Calculated properties

crystal, case, method, remark, "Cu/Ni₃Si work of adhesion, Cu lower and Ni₃Si upper [J m-2]"
the fcc Cu(111) / L12 Ni3Si(111) junction, "listed from the bottom up, matched at 4:1 surface cells, strained by up to 1.6%, close-packed rows parallel", DFT (r2SCAN), this method missed its lab check; an idealized interface; it has moments that may be an artifact, 3.37